Computed values

* α-cristobalite SiO2(101) with a surface fluorine density of 4.9 nm⁻², etch step (*O)2SiF2 + CF3(g) → (*O)SiF2• + *OCF3 (CF3• breaking the Si-O back bond, from the O side; once the site has reacted with 1 HF), supercell cross-section 1.63 nm²: HSE06-D3(BJ)//r2SCAN+rVV10 with a ωB97M-V cluster correction (remark: not checked against measurements) adsorption energy ΔE_ads of the unreacted species (more negative = more strongly bound) -0.16 eV